Calculated properties

Crystal, Space group, Case, Method, Remark, Result
the aqueous oxidation of the Si-Ge bond of Si(GeH3)(OH)2-GeH3 (a cluster model of SiGe) by HO2⁻, -, "no further explicit waters, etchant at 1 mol/L, multistep oxidation", ωB97M-V/SMD//B3LYP-D4, "this method missed its lab check; with so few waters the separated reactants lie too high, so the etchant seems too reactive", "Gibbs energy of the reactant complex relative to the separated reactants (25 °C) -27.1 kJ/mol; Gibbs energy of the first transition state relative to the separated reactants (Si-O forms and H transfer, 25 °C) 3.6 kJ/mol; Gibbs energy of the intermediate relative to the separated reactants (adduct, 25 °C) -40.1 kJ/mol; Gibbs energy of the second transition state relative to the separated reactants (Ge-O forms, Si-Ge breaks, O-O breaks and H transfer, 25 °C) -16.5 kJ/mol; Gibbs energy of the product complex relative to the separated reactants (25 °C) -498.1 kJ/mol"
Ru diffusion along the coincidence interface of Mo(110) with Ti-terminated TiN(111), -, "matched at 14:13 surface cells, rotated by 0.8°, TiN strained by 0.2% and -2.7%", RPBE, the same calculation in r2SCAN missed its lab check; an idealized interface, migration barrier of the pair of substitutional Ru and a vacancy on Mo sites (along [-111]) 1.28 eV; migration barrier of the pair of substitutional Ru and a vacancy on Mo sites (along [1-12]) 1.28 eV
a single Mn adatom at a B step (with a triangular microfacet) of Ru(0001), -, -, RPBE, -, energy at the step's foot relative to the terrace -0.455 eV
"hydroxylated monoclinic HfO2(001), with 7.6 bridging OH per nm²", -, "surface O atom (bonded to 2 Hf, and to Mo of the adsorbate; 0.3 Å below the adsorbate-free surface's top heavy atom) beside intact adsorbed MoO2Cl2, coverage 0.95 per nm²", PBEsol ΔSCF on r2SCAN+rVV10 geometries, "its lab check passed, but had no case like this", "core-level O 1s binding energy (from the vacuum level of the adsorbate-free surface, calibrated to one measured line) 536.06 eV; core-level O 1s binding-energy shift (relative to the substrate's own line) 0.66 eV"
interstitial O near the interface of SiO2 on Si0.75Ge0.25(001) strained to Si, -, "1.7 Å into the Si0.75Ge0.25 from interface 1, bonded to 3 Si at charge +2, bonded to 2 Si at charge 0, Fermi level at the VBM of Si0.75Ge0.25, against O2 molecules", HISS, one site in one model; its rebonding leaves an atom further out short of a bond; not checked against measurements, formation energy (charge +1) -3.40 eV
a-In-Zn-O (cation ratio In:Zn = 2:1), -, "O atom (neighbours Zn at 1.97 Å (which has 4 O), In at 2.02 Å (5 O), Zn at 2.04 Å (5 O); 3.74 Å from the defect) at an O vacancy (charge 0; the missing O was bonded to 1 In and 3 Zn; nearest metals Zn at 1.9 Å, In at 2.2 Å, Zn at 2.3 Å, Zn at 2.3 Å and In at 3.3 Å)", HSE06 on r2SCAN geometries, such values missed their lab check; a learned potential made the glass; includes a lasting rearrangement of the glass, quadrupole coupling C_Q of ¹⁷O 5.39 MHz; field-gradient asymmetry η 0.47
gaseous PbBr3, -, name: lead tribromide, G0W0@ωB97X-D3(BJ)//ωB97X-D3(BJ), not checked against measurements, "binding energy of occupied level 7 (counted from the highest, with levels of like energy grouped) 12.6 eV; binding energy of occupied level 8 (counted from the highest, with levels of like energy grouped) 16.8 eV; binding energy of occupied level 9 (counted from the highest, with levels of like energy grouped) 17.3 eV; binding energy of occupied level 10 (counted from the highest, with levels of like energy grouped) 23.8 eV; binding energy of occupied level 11 (counted from the highest, with levels of like energy grouped) 24.3 eV"
gas-phase ligand exchange Ir(CH2CHCHCH2)Cp + AlCl3 → Ir(CH2CHCHCH2)Cl + AlCpCl2, -, -, ωB97X-D3(BJ), -, reaction entropy at 298 K and 1 bar 40.1 J/(mol K); zero-point contribution to the reaction enthalpy -1.4 kJ/mol
gas-phase abstraction reaction of Cl atoms with Ta(CH3O)5 to give Ta(CH3O)4(HCHO) and HCl, -, -, collision theory for hard spheres 5 Å across, "not checked against measurements; no saddle was found, and the real rate may be far lower", "log10 of an upper bound on the rate constant in cm³ molecule⁻¹ s⁻¹ (100 °C, high-pressure limit) -9.4; log10 of an upper bound on the rate constant in cm³ molecule⁻¹ s⁻¹ (200 °C, high-pressure limit) -9.4; log10 of an upper bound on the rate constant in cm³ molecule⁻¹ s⁻¹ (300 °C, high-pressure limit) -9.3; log10 of an upper bound on the rate constant in cm³ molecule⁻¹ s⁻¹ (400 °C, high-pressure limit) -9.3"
"aqueous cleavage of the Si-O bond of SiF-O at a corner of the prism Si6O9, on the edge between its two triangles, whose other corners bear H (a cluster model of SiO2) by OH⁻", -, "associative attack at 1 molar etchant, with 3 more water molecules included explicitly", PBE0-D3(BJ)/SMD//B3LYP-D4, this method missed its lab check; the change with temperature is unreliable, "log10 of the Eyring rate per bond in s⁻¹ (80 °C, 1 mol/L of etchant) 3.8"
bare (110)-oriented tungsten surface, -, "C atom (bonded to 2 H, N and C; one of 3 alike) of intact adsorbed NEt3, at a coverage of 0.88/nm²", PBEsol ΔSCF on r2SCAN+rVV10 geometries, not checked against measurements, "core-level C 1s binding-energy shift (relative to C bonded to 2 H, N and C in gaseous NEt3, after adding the adsorbate-free surface's work function) -0.51 eV"
amorphous phase of Y2Si2O7, -, "reaction Y-O + NH3 → Y-NH2 + H-O of one molecule with one Y-O bond, single 2.39 Å bond chosen for low ETS, 8 O around the attacked Y, 1 Si and 2 Y around the leaving O, whose other bonds make 92° and 112° with this one", PBE0-D3(BJ) on r2SCAN+rVV10 geometries, a learned potential made the glass, "computed gap of the cell at Γ (before the molecule comes) 6.63 eV; computed gap of the cell at Γ (with the molecule beside it, before it reacts) 6.70 eV; computed gap of the cell at Γ (at the transition state) 6.63 eV; computed gap of the cell at Γ (in the product) 6.45 eV"
bare (110)-oriented tantalum surface, -, "surface Ta atom (bonded to 10 Ta, and to O of the adsorbate; 0.1 Å above the adsorbate-free surface's top heavy atom; Ta-Ta 2.76 to 3.51 Å, Ta-adsorbate O 2.44 Å) beside intact adsorbed hexafluoroacetylacetone (enol), at a coverage of 0.81/nm²", r2SCAN ΔSCF on r2SCAN+rVV10 geometries, "its lab check passed, but had no case like this", "core-level Ta 4f7/2 binding energy (from the Fermi level, calibrated to one measured line) 22.06 eV; core-level Ta 4f7/2 binding-energy shift (relative to the substrate's own line) 0.50 eV; initial-state part of the Ta 4f7/2 shift (relative to the substrate's own line) 0.62 eV; final-state (screening) part of the Ta 4f7/2 shift (relative to the substrate's own line) -0.12 eV"
the reaction CHCO* → CH* + CO* on Rh(100), -, -, RPBE//rev-vdW-DF2, not checked against measurements, reaction energy (each species adsorbed separately) -1.23 eV
amorphous In-Ga-Zn-O (In:Ga:Zn = 1:1:2), -, "O atom (neighbours Ga at 1.83 Å (which has 4 O), Zn at 1.98 Å (4 O), In at 2.11 Å (5 O)), sample 8, generated by quenching, no defect introduced, smeared by 1 eV, energy axis anchored to the peak position measured for ZnO", r2SCAN with a full core hole, such values missed their lab check; a learned potential made the glass, onset of the O K-edge absorption (where the cross-section reaches 0.25 Mb) 531.75 eV; centroid of the O K-edge absorption (over 528 to 548 eV) 538.64 eV; peak energy of the O K-edge absorption (1st of 2 peaks) 533.9 eV; peak energy of the O K-edge absorption (2nd of 2 peaks) 536.9 eV
α-quartz SiO2, P3221, "C on Si's site next to a vacancy of O, net spin 0 μB at charge 0 and 1 μB at charge -1, in a metastable form at charge -1", DD-r2SCAN, "from an extrapolated curve; such barriers missed their lab check, and real ones can be far lower", classical capture barrier from the configuration-coordinate curves (electron capture at charge 0) 0.07 eV; Marcus capture barrier (electron capture at charge 0) 0.05 eV